formula	system	functional	remark	permittivity between fields of ±1 MV/cm (along b)	polarization induced by 1 MV/cm (along b) [μC/cm²]	energy density stored at 1 MV/cm (along b) [J/cm³]
RP-phase Ca4Hf3O10	stress-free, space group P21/c, the ideal Ruddlesden-Popper cell's axes a ≤ b, single domain at 0 K and fixed strain	DFT-LDA	not checked against measurements; the Ruddlesden-Popper cell can't hold tilts that may lower it	22.0	1.86	0.93